scandium-doped wurtzite GaN (41.7% of cation sites), (0001) film at 0% biaxial strain, one quasi-random Ga28Sc20N48 cell / r2SCAN (remark: the same calculation in HSE06 missed its lab check) / calculated VBM–CBM gap (counting any defect levels): 3.04 eV
S-for-Co substitution at the B20 CoSi(001)//O-terminated α-quartz SiO2(0001) coincidence interface, one solute atom per 1.54 nm², matched at 8:7 surface cells, rotated by 0°, SiO2 strained by 2.9% and 1.8% / r2SCAN (remark: this method missed its lab check; an idealized interface, with no sites tried inside the SiO2; the partner has distorted; the host has moments that may be an artifact; the interface was relaxed in a higher electronic state; a lower, rearranged form isn't counted; the conductor would break within itself first; the fracture surfaces are metastable; the bare oxygen-rich face may have a lower form) / change in Griffith work of interfacial separation per solute atom (Rice-Wang, negative if embrittling), solute on the CoSi fracture surface: -1.42 eV / W_sep(segregated) − W_sep(clean) per unit area, solute on the CoSi fracture surface: -0.15 J/m²
H2 adsorbed on the Ir(111) surface with 2.5 preadsorbed EtCp ligands per nm², 1.61 nm² cell / optB88-vdW//rev-vdW-DF2 (remark: the same calculation in rev-vdW-DF2 missed its lab check on clean surfaces; it may split as it lands; the clean surface's cell may differ in width) / E_ads − E_ads(clean surface), positive if weaker: -0.04 eV
non-crystalline HfO2 with 6.7 surface OH groups per square nanometer, reaction O-H* + Hf(MeCp)2Me2 → O-Hf(MeCp)2Me* + CH4 (Hf(MeCp)2Me2 = dimethylbis(methylcyclopentadienyl)hafnium), 1.19 nm² cell, gas at 10 Pa / transition-state theory on r2SCAN+rVV10 (remark: this method missed its lab check on sticking probabilities; a higher saddle may lie on the way; an approximate top, which may be no true saddle; crowded by its periodic images; one patch of a glass that a learned potential made) / Arrhenius activation energy of the reaction from the adsorbed state at 250 °C: 0.83 eV / log10 of the first-order pre-exponential factor for reaction of the adsorbed species in s⁻¹ at 250 °C: 11.0 / decadic logarithm of the rate coefficient in s⁻¹ for reaction out of the adsorbed state at 250 °C: 3.0
dissociation step *CH3NH2 → *CH3 + *NH2 on the (110) facet of NiAl terminated by both Al and Ni / rev-vdW-DF2 (remark: this method missed its lab check) / energy barrier for the surface reaction from the adsorbed initial state: 2.17 eV / ETS relative to the gas-phase reactant: 1.09 eV
gas-phase ligand exchange Rh(MeCp)(chd) + AlH3 → RhH(chd) + AlH2(MeCp), chd: 1,3-cyclohexadiene / ωB97M-V//ωB97X-D3(BJ) / Eckart tunneling coefficient of the highest-lying transition state at 100 °C: 1 / Eckart tunneling coefficient of the highest-lying transition state at 200 °C: 1 / Eckart tunneling coefficient of the highest-lying transition state at 300 °C: 1 / Eckart tunneling coefficient of the highest-lying transition state at 400 °C: 1
non-crystalline SiO2 carrying 4.1 OH per nm² of surface, Hf atom (in C12H33HfN4; bonded to 4 N, and to 2 O of the surface) of reacted Hf(NEtMe)4 (turned into C12H33HfN4 (with H from the slab, on O)), coverage 0.69 per nm² / HSE06 ΔSCF on r2SCAN+rVV10 geometries (remark: its lab check passed, but had no case like this; one small patch, and a learned potential made the glass; the surface is metastable, as it has a lower form; its calibration, in a metal, may not carry over; other products may be lower; less sure for a transition metal in a compound) / binding energy Eb of the hafnium 4f7/2 level with respect to the vacuum level of the surface without adsorbates (calibrated to one measured line): 20.27 eV
gaseous Ti(NEt2)⁻, triplet, anion of: (diethylamido)titanium / ωB97M-V//ωB97X-D3(BJ) (remark: the singlet is spin-contaminated, so the true gap is probably about twice this) / S–T gap E_singlet − E_triplet (without ZPVE): 0.48 eV
AlAu2Sc [Fm-3m, cubic] / r2SCAN with spin–orbit coupling (remark: not checked against measurements; the lattice has imaginary phonons at 295 K in one or more functionals) / Sharvin conductance per unit area through the (001) plane: 0.656 ×10¹⁵ S/m² / Sharvin conductance per unit area through the (110) plane: 0.689 ×10¹⁵ S/m² / Sharvin conductance per unit area through the (111) plane: 0.732 ×10¹⁵ S/m² / ballistic conductance per area, mean over all planes: 0.694 ×10¹⁵ S/m²
a free-standing (011) film of 8 cation layers cut from monoclinic (P21/c) Hf0.5Zr0.5O2, Hf and Zr in alternate planes, with 3 × (O replaced by 2 F) on each face per 38 Å² cell / r2SCAN+rVV10 (remark: not checked against measurements) / relative change in interlayer spacing from the bulk value for cation layers 7 and 8 (layer 1 at the face with the higher vacuum level): 10.3 %
polar orthorhombic ZrO2 (space group Pca2₁), (001) film at -2% biaxial strain, uniform polarization reversal through the tetragonal structure / HSE06 on r2SCAN+rVV10 geometries (remark: not checked against measurements) / polarization switching barrier: 42.7 meV per formula unit
one Ne atom on free-standing monolayer 1H-WS2 with one S vacancy in the upper face / transition-state theory on r2SCAN+rVV10 (remark: not checked against measurements; rough, by a factor of ten or more; no tunnelling) / decadic logarithm of the sheet penetration rate (s⁻¹ per opening, from free gas at 1 bar, 25 °C): -149.5 / log10 of the permeation rate prefactor (s⁻¹ per pore, from the gas phase at 1 bar, 25 °C): 5.3 / decadic logarithm of the sheet penetration rate (s⁻¹ per opening, from free gas at 1 bar, 400 °C): -62.9 / log10 of the permeation rate prefactor (s⁻¹ per pore, from the gas phase at 1 bar, 400 °C): 5.6